First-principles data

1. amorphous SiO2 with 4.1 OH per nm², RuO4 adsorbed on a full inhibitor layer of CF3COOH (bound by CF3COOH + OH* → C2O2F3* + H2O; 3.4 per nm²), less one molecule per cell,, 1.45 nm² cell, gas at 10 Pa: transition-state theory on r2SCAN+rVV10 (remark: not checked against measurements; one patch of a glass that a learned potential made; the slab has a lower form; with estimated vibrations) log10 θ$_{eq}$ of the intact molecule at 250 °C, neglecting reactions -7.1
2. amorphous Si$_{3}$N$_{4}$ bearing 4.3 fluorine atoms and 4.3 NH groups per square nanometer, tricarbonyl(trimethylenemethane)ruthenium adsorbed, supercell area 1.16 nm², p$_{gas}$ = 10 Pa: transition-state theory on HSE06-D3(BJ)//r2SCAN+rVV10 (remark: not checked against measurements; one patch of a glass that a learned potential made; the slab has a lower form) log10 θ$_{eq}$ of the intact molecule at 250 °C, neglecting reactions -6.6